First-principles data

| compound | system | method | net unpaired spin on all aluminum atoms combined [electrons] | net unpaired spin on all nickel atoms combined [electrons] | net unpaired spin on all oxygen atoms combined [electrons] |
|---|---|---|---|---|---|
| α-alumina | Ni replacing Al, q = -2, S = 1/2, approximately C1 symmetry | DD-PBE0 on HSE06 geometries | 0.00 | 0.95 | 0.05 |